DFT results

When bromophenylboronic acid (#2) is calculated with r2SCAN+rVV10, the average Bader volume per C atom is 11.6 Å^3, the average Bader volume per H atom is 5.1 Å^3, the average Bader volume per B atom is 2.1 Å^3, the average Bader volume per O atom is 17.0 Å^3 and the average Bader volume per Br atom is 35.7 Å^3. When AgInZrBr6 (P-31c) is calculated with r2SCAN+rVV10, the average Bader volume per Ag atom is 20.2 Å^3, the average Bader volume per In atom is 30.2 Å^3, the average Bader volume per Zr atom is 12.9 Å^3 and the average Bader volume per Br atom is 37.7 Å^3. When NiPt4Cu (#123) is calculated with r²SCAN, the average Bader volume per Ni atom is 9.6 Å^3, the average Bader volume per Pt atom is 16.0 Å^3 and the average Bader volume per Cu atom is 10.1 Å^3. When Ti12Al3Si (#47) is calculated with r²SCAN, the average Bader volume per Ti atom is 14.2 Å^3, the average Bader volume per Al atom is 23.1 Å^3 and the average Bader volume per Si atom is 24.4 Å^3. When FrRuCl6 (#166) is calculated with r2SCAN+rVV10, the average Bader volume per Fr atom is 43.4 Å^3, the average Bader volume per Ru atom is 11.8 Å^3 and the average Bader volume per Cl atom is 30.1 Å^3. We ran r2SCAN+rVV10 on Cs2Co2PtSe4 (#69) and found that its average Bader volume per Cs atom is 35.4 Å^3, its average Bader volume per Co atom is 14.6 Å^3, its average Bader volume per Pt atom is 23.6 Å^3 and its average Bader volume per Se atom is 29.4 Å^3. When Y2MgNi2 (#65) is calculated with r²SCAN, the average Bader volume per Y atom is 17.8 Å^3, the average Bader volume per Mg atom is 20.7 Å^3 and the average Bader volume per Ni atom is 24.0 Å^3. We ran r²SCAN on ScCoCuGa (#216) and found that its average Bader volume per Sc atom is 10.2 Å^3, its average Bader volume per Co atom is 15.5 Å^3, its average Bader volume per Cu atom is 15.3 Å^3 and its average Bader volume per Ga atom is 16.0 Å^3. When Sc2Zr (#155) is calculated with r²SCAN, the average Bader volume per Sc atom is 16.6 Å^3 and the average Bader volume per Zr atom is 39.4 Å^3. We ran r2SCAN+rVV10 on KCe2S4 (#62) and found that its average Bader volume per K atom is 20.6 Å^3, its average Bader volume per Ce atom is 19.5 Å^3 and its average Bader volume per S atom is 31.8 Å^3. We ran r²SCAN on UOF4 (R3m) and found that its average Bader volume per U atom is 14.1 Å^3, its average Bader volume per O atom is 18.2 Å^3 and its average Bader volume per F atom is 15.8 Å^3. We ran r²SCAN on K2PtNpO6 (#139) and found that its average Bader volume per K atom is 19.6 Å^3, its average Bader volume per Pt atom is 17.9 Å^3, its average Bader volume per Np atom is 13.5 Å^3 and its average Bader volume per O atom is 14.9 Å^3. When FeCo3 (#221) is calculated with r²SCAN, the average Bader volume per Fe atom is 10.6 Å^3 and the average Bader volume per Co atom is 11.2 Å^3. When NiIrCl6 (#163) is calculated with r2SCAN+U+rVV10, the average Bader volume per Ni atom is 9.9 Å^3, the average Bader volume per Ir atom is 14.0 Å^3 and the average Bader volume per Cl atom is 24.9 Å^3. We ran r²SCAN on La3Ga4Si4 (#12) and found that its average Bader volume per La atom is 23.5 Å^3, its average Bader volume per Ga atom is 19.3 Å^3 and its average Bader volume per Si atom is 22.1 Å^3. We ran r2SCAN+rVV10 on CeSbTe (#129) and found that its average Bader volume per Ce atom is 21.5 Å^3, its average Bader volume per Sb atom is 30.7 Å^3 and its average Bader volume per Te atom is 37.4 Å^3. When Sc6Co2Bi (#71) is calculated with r²SCAN, the average Bader volume per Sc atom is 15.3 Å^3, the average Bader volume per Co atom is 26.8 Å^3 and the average Bader volume per Bi atom is 41.1 Å^3. We ran r²SCAN on La2Ir12P7 (#174) and found that its average Bader volume per La atom is 17.6 Å^3, its average Bader volume per Ir atom is 16.7 Å^3 and its average Bader volume per P atom is 12.2 Å^3. We ran r2SCAN+rVV10 on NbF5 (Pnma) and found that its average Bader volume per Nb atom is 8.8 Å^3 and its average Bader volume per F atom is 16.0 Å^3. We ran r2SCAN+rVV10 on C11H15ClN4 (#4) and found that its average Bader volume per C atom is 9.0 Å^3, its average Bader volume per H atom is 6.0 Å^3, its average Bader volume per N atom is 16.8 Å^3 and its average Bader volume per Cl atom is 33.9 Å^3. We ran r²SCAN on lanarkite-type dilead molybdate and found that its average Bader volume per Pb atom is 23.3 Å^3, its average Bader volume per Mo atom is 11.3 Å^3 and its average Bader volume per O atom is 16.4 Å^3. We ran r²SCAN on La5Ni2Cu (I4/mcm) and found that its average Bader volume per La atom is 26.9 Å^3, its average Bader volume per Ni atom is 23.2 Å^3 and its average Bader volume per Cu atom is 29.5 Å^3. When La13Al2 (#2) is calculated with r²SCAN, the average Bader volume per La atom is 34.3 Å^3 and the average Bader volume per Al atom is 36.1 Å^3. We ran r2SCAN+rVV10 on C7H10FO7PS (#2) and found that its average Bader volume per C atom is 10.4 Å^3, its average Bader volume per H atom is 3.6 Å^3, its average Bader volume per P atom is 3.5 Å^3, its average Bader volume per O atom is 17.3 Å^3, its average Bader volume per S atom is 5.2 Å^3 and its average Bader volume per F atom is 15.4 Å^3. We ran r²SCAN on AlTi4Se4S4 (#216) and found that its average Bader volume per Al atom is 6.4 Å^3, its average Bader volume per Ti atom is 9.7 Å^3, its average Bader volume per Se atom is 30.5 Å^3 and its average Bader volume per S atom is 27.7 Å^3. We ran r²SCAN on CrPd3H (#221) and found that its average Bader volume per Cr atom is 11.3 Å^3, its average Bader volume per Pd atom is 16.0 Å^3 and its average Bader volume per H atom is 2.6 Å^3. When Sc5Rh4Al (#123) is calculated with r²SCAN, the average Bader volume per Sc atom is 10.5 Å^3, the average Bader volume per Rh atom is 23.6 Å^3 and the average Bader volume per Al atom is 23.9 Å^3. We ran r²SCAN on Ca4PdAu3 (I4/mmm) and found that its average Bader volume per Ca atom is 13.7 Å^3, its average Bader volume per Pd atom is 30.6 Å^3 and its average Bader volume per Au atom is 32.8 Å^3. We ran r²SCAN on La2PtCu2 (#12) and found that its average Bader volume per La atom is 23.7 Å^3, its average Bader volume per Pt atom is 26.9 Å^3 and its average Bader volume per Cu atom is 20.9 Å^3. When SrFe4Sn6 (Fmm2) is calculated with r²SCAN, the average Bader volume per Sr atom is 19.2 Å^3, the average Bader volume per Fe atom is 14.0 Å^3 and the average Bader volume per Sn atom is 26.8 Å^3. We ran r²SCAN on Cu2MnGeTe2S2 (#5) and found that its average Bader volume per Cu atom is 15.3 Å^3, its average Bader volume per Mn atom is 15.6 Å^3, its average Bader volume per Ge atom is 17.2 Å^3, its average Bader volume per Te atom is 35.4 Å^3 and its average Bader volume per S atom is 25.3 Å^3. When ordered W0.5Mo0.5Rh (#25) is calculated with r²SCAN, the average Bader volume per W atom is 14.1 Å^3, the average Bader volume per Mo atom is 13.3 Å^3 and the average Bader volume per Rh atom is 15.4 Å^3.